formula & symmetry & theory & result \\
\hline
Ca3Ag2Au & P4/mmm & r2SCAN meta-GGA & electric field gradient V$_{zz}$ at Au -0.37 ×10²¹ V/m²; asymmetry parameter η of the Au EFG tensor 0.00; Au NQCC (absolute value) 4.89 MHz; maximum gold nuclear quadrupole resonance (NQR) frequency 2.44 MHz \\
Ca$_{2}$Ir$_{2}$Ni & Immm, No. 71 & r2SCAN meta-GGA & electric field gradient V$_{zz}$ at Ir -12.9 ×10²¹ V/m²; asymmetry parameter η of the Ir EFG tensor 0.15; Ir NQCC (absolute value) 254 MHz; maximum iridium nuclear quadrupole resonance (NQR) frequency 128 MHz \\
AlMg$_{2}$Pt$_{2}$ & C2/c, No. 15 & r2SCAN meta-GGA & electric field gradient V$_{zz}$ at Pt -37.3 ×10²¹ V/m²; asymmetry parameter η of the Pt EFG tensor 0.38 \\
IrSb$_{2}$Sr & Immm, No. 71 & r2SCAN+rVV10 & electric field gradient V$_{zz}$ at Ir -11.1 ×10²¹ V/m²; asymmetry parameter η of the Ir EFG tensor 0.32; Ir NQCC (absolute value) 218 MHz; maximum iridium nuclear quadrupole resonance (NQR) frequency 111 MHz \\
Au$_{2}$SnZr & I4/mmm, No. 139 & r2SCAN meta-GGA & electric field gradient V$_{zz}$ at Au -6.04 ×10²¹ V/m²; asymmetry parameter η of the Au EFG tensor 0.00; Au NQCC (absolute value) 79.9 MHz; maximum gold nuclear quadrupole resonance (NQR) frequency 39.9 MHz \\
AuCdRbS$_{2}$ & Pcca, No. 54 & r2SCAN+rVV10 & electric field gradient V$_{zz}$ at Au -55.5 ×10²¹ V/m²; asymmetry parameter η of the Au EFG tensor 0.28; Au NQCC (absolute value) 734 MHz; maximum gold nuclear quadrupole resonance (NQR) frequency 372 MHz \\
CuMg$_{3}$Pt$_{3}$Zn$_{2}$ & P-62m, No. 189 & r2SCAN meta-GGA & electric field gradient V$_{zz}$ at Pt -20.1 ×10²¹ V/m²; asymmetry parameter η of the Pt EFG tensor 0.40 \\
AgAu$_{2}$La$_{4}$Pt & R-3m, No. 166 & r2SCAN meta-GGA & electric field gradient V$_{zz}$ at Pt 8.02 ×10²¹ V/m²; asymmetry parameter η of the Pt EFG tensor 0.00; electric field gradient V$_{zz}$ at Au 3.55 ×10²¹ V/m²; asymmetry parameter η of the Au EFG tensor 0.00 \\
CoMoPtV & Pmmm, No. 47 & r2SCAN meta-GGA & electric field gradient V$_{zz}$ at Pt 8.18 ×10²¹ V/m²; asymmetry parameter η of the Pt EFG tensor 0.18 \\
FePt$_{2}$ & I4/mmm, No. 139 & r2SCAN meta-GGA & electric field gradient V$_{zz}$ at Pt 7.36 ×10²¹ V/m²; asymmetry parameter η of the Pt EFG tensor 0.00 \\
PtSnSrZn$_{2}$ & Imm2, No. 44 & r2SCAN meta-GGA & electric field gradient V$_{zz}$ at Pt 11.6 ×10²¹ V/m²; asymmetry parameter η of the Pt EFG tensor 0.16 \\
CoO$_{6}$Sr$_{2}$Ta & C2/m, No. 12 & r2SCAN+U & electric field gradient V$_{zz}$ at Ta 0.015 ×10²¹ V/m² \\
BaIn$_{2}$PtZn & P4/nmm, No. 129 & r2SCAN meta-GGA & electric field gradient V$_{zz}$ at Pt -7.88 ×10²¹ V/m²; asymmetry parameter η of the Pt EFG tensor 0.00 \\
AgBaInPt & R3m, No. 160 & r2SCAN meta-GGA & electric field gradient V$_{zz}$ at Pt 24.5 ×10²¹ V/m²; asymmetry parameter η of the Pt EFG tensor 0.00 \\
Sc3AuZn2 & P-3m1 & r2SCAN meta-GGA & electric field gradient V$_{zz}$ at Au 4.26 ×10²¹ V/m²; asymmetry parameter η of the Au EFG tensor 0.00; Au NQCC (absolute value) 56.4 MHz; maximum gold nuclear quadrupole resonance (NQR) frequency 28.2 MHz; asymmetry parameter η of the Zn EFG tensor 0.00; Zn NQCC (absolute value) 0.121 MHz \\
CuHgI$_{3}$ & C2/m, No. 12 & r2SCAN+rVV10 & electric field gradient V$_{zz}$ at Hg -16.4 ×10²¹ V/m²; asymmetry parameter η of the Hg EFG tensor 0.99 \\
Ba$_{3}$Rh & Cmcm, No. 63 & r2SCAN+rVV10 & electric field gradient V$_{zz}$ at Rh -4.67 ×10²¹ V/m²; asymmetry parameter η of the Rh EFG tensor 0.35 \\
Ti4AuInN2 & P-6m2 & r2SCAN meta-GGA & electric field gradient V$_{zz}$ at Au -38.1 ×10²¹ V/m²; asymmetry parameter η of the Au EFG tensor 0.00; Au NQCC (absolute value) 504 MHz; maximum gold nuclear quadrupole resonance (NQR) frequency 252 MHz \\
skutterudite LaOs$_{4}$Sb$_{12}$ & - & r2SCAN meta-GGA & electric field gradient V$_{zz}$ at Os 12.8 ×10²¹ V/m²; asymmetry parameter η of the Os EFG tensor 0.00; Os NQCC (absolute value) 266 MHz; maximum osmium nuclear quadrupole resonance (NQR) frequency 133 MHz \\
Y8PtCu2 & C2/m & r2SCAN meta-GGA & electric field gradient V$_{zz}$ at Pt 8.97 ×10²¹ V/m²; asymmetry parameter η of the Pt EFG tensor 0.25 \\
AsAuO$_{3}$ & C2/m, No. 12 & r2SCAN meta-GGA & electric field gradient V$_{zz}$ at Au -16.3 ×10²¹ V/m²; asymmetry parameter η of the Au EFG tensor 0.00; Au NQCC (absolute value) 216 MHz; maximum gold nuclear quadrupole resonance (NQR) frequency 108 MHz \\
AuLi$_{5}$O$_{4}$ & C2/m, No. 12 & r2SCAN meta-GGA & electric field gradient V$_{zz}$ at Au 22.8 ×10²¹ V/m²; asymmetry parameter η of the Au EFG tensor 0.09; Au NQCC (absolute value) 301 MHz; maximum gold nuclear quadrupole resonance (NQR) frequency 151 MHz \\
Cl$_{6}$IrSr & C2/c, No. 15 & r2SCAN+rVV10 & electric field gradient V$_{zz}$ at Ir -17.6 ×10²¹ V/m²; asymmetry parameter η of the Ir EFG tensor 0.18 \\
AlPtY$_{4}$ & F-43m, No. 216 & r2SCAN meta-GGA & electric field gradient V$_{zz}$ at Pt 40.2 ×10²¹ V/m²; asymmetry parameter η of the Pt EFG tensor 0.00 \\
PtRh$_{5}$V$_{2}$ & Amm2, No. 38 & r2SCAN meta-GGA & electric field gradient V$_{zz}$ at Pt 5.26 ×10²¹ V/m²; asymmetry parameter η of the Pt EFG tensor 0.73 \\
Fe$_{5}$IrTi$_{6}$ & Cmmm, No. 65 & r2SCAN meta-GGA & electric field gradient V$_{zz}$ at Ir 1.55 ×10²¹ V/m²; asymmetry parameter η of the Ir EFG tensor 0.80; Ir NQCC (absolute value) 30.5 MHz; maximum iridium nuclear quadrupole resonance (NQR) frequency 16.8 MHz \\
Au$_{2}$GeMg$_{8}$ & Immm, No. 71 & r2SCAN meta-GGA & electric field gradient V$_{zz}$ at Au 5.86 ×10²¹ V/m²; asymmetry parameter η of the Au EFG tensor 0.50; Au NQCC (absolute value) 77.6 MHz; maximum gold nuclear quadrupole resonance (NQR) frequency 40.3 MHz \\
Ag$_{6}$AuMg & P4/mmm, No. 123 & r2SCAN meta-GGA & electric field gradient V$_{zz}$ at Au 4.45 ×10²¹ V/m²; asymmetry parameter η of the Au EFG tensor 0.00 \\
K2BaHgSb2 & Pmc21 & r2SCAN+rVV10 & electric field gradient V$_{zz}$ at Hg 15.2 ×10²¹ V/m²; asymmetry parameter η of the Hg EFG tensor 0.65 \\
EuPtAl2Ge & I4mm & r2SCAN meta-GGA & electric field gradient V$_{zz}$ at Ge -0.54 ×10²¹ V/m²; asymmetry parameter η of the Ge EFG tensor 0.21 \\
IrLa$_{3}$Pt & C2/m, No. 12 & r2SCAN meta-GGA & electric field gradient V$_{zz}$ at Ir -10.0 ×10²¹ V/m²; asymmetry parameter η of the Ir EFG tensor 0.81; Ir NQCC (absolute value) 198 MHz; maximum iridium nuclear quadrupole resonance (NQR) frequency 109 MHz; electric field gradient V$_{zz}$ at Pt 12.4 ×10²¹ V/m²; asymmetry parameter η of the Pt EFG tensor 0.72 \\
VCoSi & Pnma & r2SCAN meta-GGA & electric field gradient V$_{zz}$ at V -3.05 ×10²¹ V/m²; asymmetry parameter η of the V EFG tensor 0.10; V NQCC (absolute value) 3.83 MHz; maximum vanadium nuclear quadrupole resonance (NQR) frequency 0.820 MHz; electric field gradient V$_{zz}$ at Co 1.60 ×10²¹ V/m²; asymmetry parameter η of the Co EFG tensor 0.83 \\